tetragonal As3 Ca4 La2 O2 in I4/mmm, (101) surface plane, 13.3 Å thick film by DFT-PBEsol → DOS near EF (about ±0.2 eV) 0.402 states/eV per atom
Si2Se, Bi substituting for Se in a sheet, 1 in 16 by DFT (LDA) (remark: doubtful) → electron work function 4.86 eV
rhombohedral Co1 Ni1 O6 Pd1 Rh1 in R3 by DFT-r2SCAN (remark: doubtful: the gap is so narrow that the bands may be inverted) → hole effective mass mh* harmonically averaged over directions 1.986 mₑ
monoclinic Cu2 Ni6 Pb11 Sn1 in Pm by DFT-r2SCAN → lattice parameter a 7.629 Å, lattice parameter b 4.376 Å, unit-cell edge length c 13.12 Å, crystallographic density Dx 11.12 g/cm3, mean distance to the closest neighbouring atom 2.668 Å, angle β between the conventional lattice vectors a and c 101.1 deg